Task: estimate the Boltzmann equation in r²SCAN result for scheelite-type KReO₄ (temperature: 300).
Answer: mean lattice thermal conductivity in r2SCAN at 300 K 0.95 W/(m K)

Task: estimate the Boltzmann equation in r²SCAN result for monoclinic Cs₃Na₂TaO₅ [C2/c, monoclinic] (temperature: 300).
Answer: mean lattice thermal conductivity in r2SCAN at 300 K 0.72 W/(m K), lattice thermal conductivity in its worst direction at 300 K by the Boltzmann equation in r2SCAN 0.49 W/(m K), ratio of the best direction's lattice thermal conductivity to the worst's at 300 K by the Boltzmann equation in r2SCAN 1.99, mean width of the phonons, as a share of their frequency, at 300 K by the Boltzmann equation in r2SCAN 8.0 % and share of the lattice thermal conductivity that is tunnelling between modes at 300 K by the Boltzmann equation in r2SCAN 39 %

Task: estimate the Boltzmann equation in r²SCAN result for tetragonal CuGaGe₂P₄ [I4̄, tetragonal] (temperature: 300).
Answer: mean lattice thermal conductivity in r2SCAN at 300 K 50.4 W/(m K)

Task: estimate the Boltzmann equation in r²SCAN result for ScSbO4 [Cmmm] (temperature: 300).
Answer: mean lattice thermal conductivity in r2SCAN at 300 K 34.3 W/(m K)

Task: estimate the Boltzmann equation in r²SCAN result for delafossite YCuO2 [R-3m] (temperature: 300).
Answer: mean lattice thermal conductivity in r2SCAN at 300 K 20.0 W/(m K), lattice thermal conductivity in its worst direction at 300 K by the Boltzmann equation in r2SCAN 18.32 W/(m K), ratio of the best direction's lattice thermal conductivity to the worst's at 300 K by the Boltzmann equation in r2SCAN 1.27, mean width of the phonons, as a share of their frequency, at 300 K by the Boltzmann equation in r2SCAN 1.8 % and share of the lattice thermal conductivity that is tunnelling between modes at 300 K by the Boltzmann equation in r2SCAN 1 %

Q: What does Boltzmann equation in r²SCAN give for orthorhombic BiScO₄ [Cmmm, orthorhombic] (temperature: 300)?
A: The mean lattice thermal conductivity in r2SCAN at 300 K is 22.8 W/(m K), the lattice thermal conductivity in its worst direction at 300 K by the Boltzmann equation in r2SCAN is 15.41 W/(m K), the ratio of the best direction's lattice thermal conductivity to the worst's at 300 K by the Boltzmann equation in r2SCAN is 2.09, the mean width of the phonons, as a share of their frequency, at 300 K by the Boltzmann equation in r2SCAN is 1.3 % and the share of the lattice thermal conductivity that is tunnelling between modes at 300 K by the Boltzmann equation in r2SCAN is 1 %.

Q: What does Boltzmann equation in r²SCAN give for delafossite CuAlO₂ [R3̄m, rhombohedral] (temperature: 300)?
A: The mean lattice thermal conductivity in r2SCAN at 300 K is 61.3 W/(m K).
In the lab, it shows a thermal conductivity of 3.5 W/(m K) (delafossite, 298 K).

Q: What does Boltzmann equation in r²SCAN give for YPtSb [F-43m]?
A: The mean lattice thermal conductivity in r2SCAN at 300 K is 4.18 W/(m K).

Task: estimate the Boltzmann equation in r²SCAN result for cubic PtSiS [P2₁3, cubic] (temperature: 300).
Answer: mean lattice thermal conductivity in r2SCAN at 300 K 42.4 W/(m K), lattice thermal conductivity in its worst direction at 300 K by the Boltzmann equation in r2SCAN 42.45 W/(m K), ratio of the best direction's lattice thermal conductivity to the worst's at 300 K by the Boltzmann equation in r2SCAN 1.00, mean width of the phonons, as a share of their frequency, at 300 K by the Boltzmann equation in r2SCAN 0.2 % and share of the lattice thermal conductivity that is tunnelling between modes at 300 K by the Boltzmann equation in r2SCAN 0.0 %

Task: estimate the Boltzmann equation in r²SCAN result for orthorhombic La₂NI₂Br [Ibam, orthorhombic] (temperature: 300).
Answer: mean lattice thermal conductivity in r2SCAN at 300 K 0.79 W/(m K), lattice thermal conductivity in its worst direction at 300 K by the Boltzmann equation in r2SCAN 0.37 W/(m K), ratio of the best direction's lattice thermal conductivity to the worst's at 300 K by the Boltzmann equation in r2SCAN 4.04, mean width of the phonons, as a share of their frequency, at 300 K by the Boltzmann equation in r2SCAN 6.5 % and share of the lattice thermal conductivity that is tunnelling between modes at 300 K by the Boltzmann equation in r2SCAN 23 %

Q: What does Boltzmann equation in r²SCAN give for trigonal KY₂CuO₄ [P3̄m1, trigonal] (temperature: 300)?
A: The mean lattice thermal conductivity in r2SCAN at 300 K is 7.7 W/(m K), the lattice thermal conductivity in its worst direction at 300 K by the Boltzmann equation in r2SCAN is 4.81 W/(m K), the ratio of the best direction's lattice thermal conductivity to the worst's at 300 K by the Boltzmann equation in r2SCAN is 1.90, the mean width of the phonons, as a share of their frequency, at 300 K by the Boltzmann equation in r2SCAN is 1.9 % and the share of the lattice thermal conductivity that is tunnelling between modes at 300 K by the Boltzmann equation in r2SCAN is 3 %.

Q: What does Boltzmann equation in r²SCAN give for NaCl-type LuN (temperature: 300)?
A: The mean lattice thermal conductivity in r2SCAN at 300 K is 31.4 W/(m K), the lattice thermal conductivity in its worst direction at 300 K by the Boltzmann equation in r2SCAN is 31.38 W/(m K), the ratio of the best direction's lattice thermal conductivity to the worst's at 300 K by the Boltzmann equation in r2SCAN is 1.00, the mean width of the phonons, as a share of their frequency, at 300 K by the Boltzmann equation in r2SCAN is 1.3 % and the share of the lattice thermal conductivity that is tunnelling between modes at 300 K by the Boltzmann equation in r2SCAN is 1 %.